Calculated properties

formula & system & functional & remark & result \\
\hline
O vacancy with 2 N in place of 2 O beside it near the interface of orthorhombic Hf0.5Zr0.5O2(100) on amorphous Al2O3 & distance from interface 1 into the amorphous Al2O3: 0.0 Å & hybrid DFT (HSE06) & one site in one model; involves a charge at which two N have bonded as N2 or its anion; includes a wider rearrangement of the stack; this method missed its lab check & (+4/+2) charge transition level above the VBM of orthorhombic Hf0.5Zr0.5O2 2.34 eV \\
interstitial O near the interface of orthorhombic Hf0.5Zr0.5O2(100) on amorphous SiO2 & 4.4 Å into the amorphous SiO2 from interface 1, bonded to 2 Si at charge 0, bonded to 2 Si at charge -2 & hybrid DFT (HSE06) & one site in one model; the defect moves or rebonds away from this site; this method missed its lab check & (0/-1) charge transition level above the VBM of orthorhombic Hf0.5Zr0.5O2 3.03 eV; depth of the (0/-1) trap level below the conduction band edge of orthorhombic Hf0.5Zr0.5O2 2.54 eV; 0/-1 trap level above the valence band edge of amorphous SiO2 3.62 eV; trap level (0/-1) below EC of a-SiO2 3.85 eV \\